Calculated properties

the gas-phase dissociative ionization e⁻ + CuH(vtms) → Cu(vtms) + H⁺ + 2 e⁻, vtms: vinyltrimethylsilane by ωB97M-V//ωB97X-D3(BJ) (remark: not checked against measurements) → thermodynamic threshold (T = 0 K) 17.02 eV
neutral loss of C6H6 on electron ionization of gaseous Mo(C6H6)2 (products: Mo(C6H6)⁺ + C6H6 + 2 e⁻) by B2GP-PLYP-D3(BJ)//ωB97X-D3(BJ) (remark: not checked against measurements) → thermodynamic threshold (T = 0 K) 9.73 eV